ThPSe (P4/nmm, No. 129)
functional: r2SCAN+rVV10
calculated band gap: 0.00 eV

PrP5 (P21/m)
functional: DD-r2SCANH
remark: 4f levels left out
calculated band gap: 0.55 eV

ordered Hg0.5Zn0.5O (P63/mmc, No. 194)
functional: DD-r2SCANH with spin-orbit coupling
calculated band gap: 2.52 eV

wurtzite BeTe (P63mc, No. 186)
functional: r2SCAN+rVV10
calculated band gap: 2.51 eV
experiment: BeTe (F-43m): band gap = 2.8 eV

sodium thallium yttrium chloride NaTl2YCl6 (I4/m, No. 87)
functional: hybrid DFT (HSE06)
calculated band gap: 5.06 eV

lithium magnesium chloride LiMgCl3 (P-31m, No. 162)
functional: hybrid DFT (HSE06)
calculated band gap: 6.74 eV

BaMgSbH (P3m1, No. 156)
functional: hybrid DFT (HSE06)
calculated band gap: 2.26 eV

lead iodide PbI2 (Pmmn, No. 59)
functional: DD-RSH-CAM with spin-orbit coupling
calculated band gap: 2.57 eV
experiment: PbI2 (P-3m1): band gap = 2.6 eV (300 K)